First-principles data

At the PBE level, the (11-20) surface of wurtzite gallium(III) phosphide (5.7 Å thick) shows an electron affinity of 4.48 eV. When GaP (cubic, F-43m) is measured, the electron affinity is 4 eV.
According to revPBE+D3(BJ), the (010) surface of Al<sub>2</sub>GaPAs<sub>2</sub> [Imm2] (12.0 Å thick) (remark: doubtful: the cell isn't fully relaxed) has an electron affinity of 4.09 eV.
At the PBEsol level, the (11-20) surface of α-GeTe [R3m] (10.4 Å film) shows an electron affinity of 4.26 eV. Experiment gives GeTe (R3m) an electron affinity of 4.2 eV (2e+20 carriers per cm³, from Al-Al2O3-GeTe junction, tunnelling).
According to PBE, the (100) surface of LiP<sub>5</sub> [Pna2<sub>1</sub>] (5.2 Å thick) has an electron affinity of 3.91 eV.